Computed values

- CaLa₂YRu (#123): r2SCAN calculated density 4.830 g cm⁻³, mean NN distance 3.023 Å, lattice constant a 5.576 Å, c lattice constant 5.616 Å, mean bond length between the Ca site and its 12 nearest neighbours 3.952 Å
- LuSc₄ (#139): PBEsol calculated density 4.850 g cm⁻³, mean NN distance 3.225 Å, lattice constant a 3.256 Å, c lattice constant 22.91 Å, mean bond length between the Lu site and its 12 nearest neighbours 3.280 Å
- VSb₄ (#15): PBEsol calculated density 6.940 g cm⁻³, mean NN distance 2.630 Å, lattice constant a 6.328 Å, b 12.81 Å, c lattice constant 6.738 Å, lattice angle β of the conventional cell 109.5 °
- CaMoN₂ (#194): r2SCAN calculated density 6.067 g cm⁻³, mean NN distance 2.199 Å, lattice constant a 3.020 Å, c lattice constant 11.37 Å, mean bond length between the Ca site and its 6 nearest neighbours 2.362 Å